| compound | space group | system | experiment | functional | remark | result |
|---|---|---|---|---|---|---|
| plumbic oxide | Pnnm | - | PbO2 (tetragonal, P42/mnm): density = 9.38 g/cm³ | DFT-PBEsol | - | lattice constant a 4.982 Å; lattice constant b 5.010 Å; lattice constant c 3.409 Å; density 9.335 g/cm³; mean distance to the nearest neighbour 2.175 Å; shortest distance between two atoms 2.175 Å |
| Au6AgSn8 | R-3 | - | - | DFT-r2SCAN | - | lattice constant a 8.071 Å; lattice constant c 19.18 Å; density 10.31 g/cm³; mean distance to the nearest neighbour 2.802 Å; shortest distance between two atoms 2.743 Å |
| intermetallic LaRhAl$_{11}$ | P-1 | - | - | r2SCAN+rVV10 | - | density of states within about 0.4 eV of the Fermi level 0.382 states/eV per atom |
| Ge$_{2}$PdPt$_{5}$Si | Amm2 | (010) surface plane, 5.7 Å film | - | r2SCAN+D3(BJ) | - | density of states within about 0.2 eV of the Fermi level 0.534 states/eV per atom |
| ZrS2 | C2/m | neutral S-on-Zr antisite (site 2 of 2), 36-atom cell, S-rich | - | r2SCAN-L | doubtful: it includes the strain energy of another functional's geometry | defect formation energy 1.75 eV |
| intermetallic Mn$_{3}$Rh | Pm-3m | (111) surface plane, 10.3 Å film | - | DFT-PBEsol | doubtful | work function 5.16 eV |
| BaCdAsF | P4/nmm | (100) surface, 13.1 Å film | - | DFT-PBEsol | - | surface energy 0.67 J/m² |
| MgSO4 | I41/amd | (100) surface, 9.9 Å film | - | DFT-PBEsol | - | computed band gap 5.36 eV |
| NNbO$_{2}$Sr | Ima2 | S$_\text{N}$, 1 in 6 | - | DFT-r2SCAN | - | lattice constant a 8.020 Å; lattice constant b 5.859 Å; lattice constant c 5.933 Å; mean distance from the doped site to its nearest neighbour 2.433 Å; change in volume per atom 3.613 % |
| Ta2MoVS8 | Pmm2 | neutral S-on-Ta antisite (site 1 of 2), 24-atom cell, from the pure elements | - | r2SCAN+D3(BJ) | - | defect formation energy 6.06 eV |
| Hf$_{2}$Pt$_{4}$S$_{16}$TiZr | C2/m | - | - | HSE06+D3 | - | computed band gap 1.39 eV |
| zirconium gallium nitride Zr$_{3}$GaN$_{2}$ | P6$_{3}$/mmc | Al$_\text{Ga}$, 1 in 6 | - | DFT-HSE06 | - | density of states within about 0.4 eV of the Fermi level 0.348 states/eV per atom |
| zirconium tin titanium telluride Zr$_{2}$SnTiTe$_{8}$ | C2/m | - | - | HSE06+D3(BJ) | - | density of states within about 0.4 eV of the Fermi level 0.247 states/eV per atom |
| niobium cobalt silicide NbCoSi | P-62m | - | - | DFT-r2SCAN | - | density 7.520 g/cm³; mean distance to the nearest neighbour 2.434 Å; lattice constant a 6.155 Å; lattice constant c 3.633 Å; mean distance from Co to its 12 nearest neighbours 2.645 Å |
| intermetallic SrCuZn | P-62m | - | - | DFT (LDA) | - | density of states within about 0.4 eV of the Fermi level 0.587 states/eV per atom |
| titanium tantalum aluminum carbide TiTaAlC | P-6m2 | neutral Ne$_\text{i}$, 32-atom cell, from the pure elements | - | DFT-PBEsol | - | defect formation energy 5.33 eV |
| Mo$_{3}$Se$_{2}$Te$_{6}$Ti | P3m1 | neutral V$_\text{Se}$ (next to 3 Ti), 36-atom cell, from the pure elements | - | rVV10 | doubtful: a reported test of magnetic order or of stability may not show what is said of it | defect formation energy 1.09 eV |
| intermetallic IrNi$_{5}$ | Amm2 | neutral V$_\text{Ir}$, 36-atom cell, Ni-rich | - | PET-OMat-S (machine-learned potential) | - | defect formation energy 1.52 eV |
| cesium scandium silver fluoride Cs$_{2}$ScAgF$_{6}$ | Fm-3m | - | - | PET-MAD-S 1.6 (machine-learned potential) | - | volume 18.1 Å³ per atom |
| Ba2CrNbO6 | Fm-3m | neutral Ba vacancy, 40-atom cell | - | TM | not the ground state | net spin moment of the cell 9.999 μB; largest spin moment on one atom 2.354 μB |
| PdAgF4 | - | (100) film, about 11 Å thick ({110} on the underlying tetragonal axes) | - | PBEsol+DMFT | - | largest lasting moment of a d shell in the paramagnet 1.598 μB; largest instantaneous moment of a d shell 1.725 μB |
| vanadium metal | Im-3m | Li$_\text{V}$, 1 in 32 | - | r2SCAN+D3(BJ)-ATM | - | density of states within about 0.4 eV of the Fermi level 1.502 states/eV per atom |
| intermetallic MnNi$_{2}$Zn | Fm-3m | (110) surface plane, 6.0 Å film | - | DFT-PBEsol | - | net moment 1.13 μB per atom |
| calcium magnesium ruthenium oxide CaMgRu$_{2}$O$_{6}$ | P312 | - | - | DFT-HSE06 | not the ground state | largest spin moment on one atom 1.529 μB |